Calculated properties

With HSE06@PBE, we obtain for cubic AlLaO3 [Pm-3m, #221] a computed band gap of 5.17 eV. Experiment gives AlLaO3 (phase not stated) a band gap of 5.8 eV. Calculations on BiAuBa [P6_3/mmc, #194] with GGA-PBE yield an elastic constant C44 of 18.06 GPa, a Poisson's ratio (Hill average) of 0.271, a longitudinal speed of sound in a polycrystal of 2.753 km/s, a transverse speed of sound in a polycrystal of 1.544 km/s and an elastic Debye temperature of 158.0 K. Calculations on PbCdCs2Br6 [Fm-3m, #225] with GGA-PBEsol yield a volume of 36.5 Å³/atom. Calculations on Hf2SnZrO8 [Cmmm, #65] (2/2 superlattice) with GGA-PBE yield a volume of 12.8 Å³/atom. With r2SCAN+D3(BJ), we obtain for an atomically thin sheet of ordered In0.5Ga0.5Se0.5Te0.5 (remark: doubtful) an ionization energy of 6.11 eV. With revTPSS, we obtain for a sheet of BP (two layers, parallel, B over a hollow) (remark: doubtful) an ionization energy of 5.07 eV. With LDA, we obtain for NiPtGe2 [Pmn2_1, #31] a formation energy of -0.43 eV/atom. With GGA-PBEsol, we obtain for NbTaTiC3 [P3m1, #156] a density of states within about 0.4 eV of the Fermi level of 0.315 states/eV per atom. With optB88-vdW, we obtain for an atomically thin sheet of CaCl2 (bilayer, 0° twist, Cl over deeper-lying Cl) a binding energy of the two layers of 0.245 J/m². With r²SCAN, we obtain for ordered SnS0.25Se0.5Te0.25 [Pmmm, #47] a lattice constant a of 4.276 Å, a lattice constant b of 6.090 Å, a lattice constant c of 8.552 Å, a density of 5.908 g/cm³, a mean distance to the nearest neighbour of 2.978 Å and a mean distance from Sn to its 6 nearest neighbours of 3.032 Å. Calculations on an atomically thin sheet of GeBi2Te4 with LDA yield an electron affinity of 4.48 eV. Calculations on Ba2TeSe [P4/nmm] (4 + 4 superlattice) with GGA-PBEsol yield a volume of 38.9 Å³/atom. Calculations on an atomically thin sheet of TlLuPI (bilayer, 180° twist, Tl on top of Lu) with HSE (remark: doubtful: the run may have ended in a false, metastable or unconverged electronic or spin state) yield a computed smallest direct gap of 2.379 eV. With GGA-PBEsol, we obtain for AgCo3 [P6_3/mmc, #194] (remark: doubtful) a density of states within about 0.4 eV of the Fermi level of 1.144 states/eV per atom and a spin polarisation near the Fermi level of -73.27 %. With GGA-PBEsol, we obtain for ordered PdGe0.5Si0.5 [Pmc2_1, #26] a density of states within about 0.4 eV of the Fermi level of 0.269 states/eV per atom. Calculations on CdHgZnSe3 [P3m1] with Stillinger-Weber (force field) yield a volume of 26.0 Å³/atom. With PBEsol+D3(BJ), we obtain for an atomically thin sheet of GeSSe (two monolayers stacked with a 180° twist, selenium above selenium) (remark: doubtful) a work function of 6.00 eV. Calculations on anti-Ruddlesden–Popper Ca4As2O [I4/mmm, #139] with MACE-MPA-0 (machine-learned potential) yield a volume of 23.3 Å³/atom. With LDA, we obtain for an atomically thin sheet of GeSb2Se4 (bilayer, 180° twist, Se above subsurface Se) (remark: doubtful) a work function of 5.73 eV. With GGA-PBE, we obtain for CdPb3Se2S2 [R3m, #160] (2/2 superlattice) (remark: doubtful: it includes the strain energy of another functional's geometry) a formation energy of -0.52 eV/atom. With r2SCAN+D3(BJ), we obtain for an atomically thin sheet of InTe (two monolayers stacked with a 180° twist, tellurium above tellurium) a computed band gap of 1.64 eV. Calculations on CsKNa2Au4 [Pmmm] (1 + 1 superlattice) with MACE-MPA-0 (machine-learned potential) yield a bulk modulus of 18 GPa. Calculations on a sheet of SnZnSe2 (two layers, parallel, Se over a hollow) with HSE03 (remark: doubtful) yield an ionization energy of 6.60 eV. With MACE-MPA-0 (machine-learned potential), we obtain for AgPtMo2 [Pmm2, #25] a volume of 15.8 Å³/atom.